gas-phase dissociative electron attachment e⁻ + toluene → Ph + CH3⁻ by PBE0-D3(BJ)//ωB97X-D3(BJ) (remark: not checked against measurements) -> minimum energy thermochemically required for the reaction at 0 K 4.37 eV
a-In–Ga–Zn–O with cation ratio In:Ga:Zn = 2:1:1, Ga atom (neighbours O at 1.91, 1.95, 1.98 and 2.02 Å; H at 1.67 Å; nearest metal Ga at 2.89 Å; 1.67 Å from the defect) at an O vacancy holding one H (charge +1; as H on metal; the missing O was bonded to 2 Ga and 1 Zn; nearest metals Ga at 1.9 Å, Zn at 1.9 Å, Ga at 2.4 Å, Ga at 2.4 Å and Ga at 3.4 Å) by r2SCAN (remark: not checked against measurements; a learned potential made the glass; without the cell's charged background, about 0.2 eV higher per unit of positive charge; with the core hole its sign may differ) -> initial-state gallium 1s core-electron binding energy minus its mean value in the film without defects 0.69 eV, initial-state Ga 1s core-level binding energy shift relative to the same atom in the defect-free structure 0.43 eV
Si(001)(2×1)-H, band of the wag of SiH2 bonded to two Si (2 modes per cell) at the reacting site before the step H* + H* → H2(g) (with both atoms from the first of two neighbouring top atoms that aren't dimerised (SiH-H and SiH-H); each site atom also has an outer H), slab model with a cell area of 2.4 nm² by r2SCAN+rVV10 -> harmonic band position averaged over modes with intensities as weights 662 cm^-1, harmonic wavenumber after deuteration (H → D) 502 cm^-1
cubic zincblende Al0.75Sc0.25N having O on 12.5% of its anion sites and compensating vacancies on 4.17% of its cation sites, zero stress, one Al34Sc12N42O6 special quasirandom structure (SQS) by PBEsol (remark: not checked against measurements) -> E − Ewz 105.4 meV per formula unit